Compound & Space group & Method & Result \\
\hline
Rb$_2$Pu$_2$ZrTe$_6$ & C2/m, #12 & r2SCAN+rVV10 & sizes of spin moments (with spin-orbit coupling, Pu) 4.77 μB \\
RbIn$_2$PuI$_6$ & R3, #146 & r2SCAN+rVV10 & sizes of spin moments (with spin-orbit coupling, Pu) 4.77 μB \\
CuSb(PO$_4$)$_2$ & P2$_1$/m, #11 & r2SCAN & sizes of spin moments (with spin-orbit coupling, Cu) 0.68 μB \\
monoclinic Li2Y2USe6 & C2/m & r2SCAN+rVV10 & sizes of spin moments (with spin-orbit coupling, U) 1.85 μB \\
Mn2InPaO6 & R3 & r2SCAN+U & sizes of spin moments (with spin-orbit coupling, Mn) 4.15 μB \\
Mn2TeSe3 & P-3m1 & r2SCAN+rVV10 & sizes of spin moments (with spin-orbit coupling, Te) 0.21 μB; sizes of spin moments (with spin-orbit coupling, Se) 0.18 μB; net spin moment (with spin-orbit coupling) 6.19 μB per formula unit \\
HfCrSb4 & Cm & r2SCAN & sizes of spin moments (with spin-orbit coupling, Cr) 3.37 μB \\
TlNpMoO$_6$ & P$\bar{3}$1c, #163 & r2SCAN+U & sizes of spin moments (with spin-orbit coupling, Np) 1.22 μB; sizes of spin moments (with spin-orbit coupling, Mo) 0.47 μB; net spin moment (with spin-orbit coupling) 1.92 μB per formula unit \\
Mn$_2$Co$_2$NiIrGa$_2$ & P$\bar{4}$m2, #115 & r2SCAN & sizes of spin moments (with spin-orbit coupling, Mn) 3.35 μB; sizes of spin moments (with spin-orbit coupling, Co) 1.28 μB; sizes of spin moments (with spin-orbit coupling, Ni) 0.54 μB; net spin moment (with spin-orbit coupling) 9.36 μB per formula unit \\
monoclinic Rb3CeBi2Se6 & C2/m & r2SCAN+rVV10 & sizes of spin moments (with spin-orbit coupling, Ce) 1.01 μB; net spin moment (with spin-orbit coupling) 0.99 μB per formula unit \\
NaTlFe2Cl8 & C2/m & r2SCAN+U+rVV10 & sizes of spin moments (with spin-orbit coupling, Fe) 3.89 μB; sizes of spin moments (with spin-orbit coupling, Cl) 0.14 μB \\
Hf2NbFe8Al & R3m & r2SCAN & sizes of spin moments (with spin-orbit coupling, Hf) 0.51 μB; sizes of spin moments (with spin-orbit coupling, Nb) 0.85 μB; net spin moment (with spin-orbit coupling) 14.95 μB per formula unit \\